{"compound": "unsupported 6-cation-layer HfO2 (100) slab cleaved from the monoclinic P21/c phase", "system": "H2O uptake: 4 per 27 Å² per face", "method": "r2SCAN+rVV10", "remark": "not checked against measurements", "mean bond length of O bound to 4 cations (at the surface) [Å]": 2.17, "mean Bader charge of O bound to 4 cations (at the surface) [e]": -1.35, "mean bond length of OH bound to 1 cation (at the surface) [Å]": 2.02, "mean Bader charge of OH bound to 1 cation (at the surface) [e]": -0.65, "mean bond length of OH bound to 2 cations (at the surface) [Å]": 2.11, "mean Bader charge of OH bound to 2 cations (at the surface) [e]": -0.66}
{"compound": "unsupported 5-cation-layer ZrO2 (-111) slab cleaved from the monoclinic P21/c phase", "system": "NH3 uptake: 1 per 44 Å² per face", "method": "r2SCAN+rVV10", "remark": "not checked against measurements", "mean bond length of O bound to 4 cations (at the surface) [Å]": 2.20, "mean Bader charge of O bound to 4 cations (at the surface) [e]": -1.36}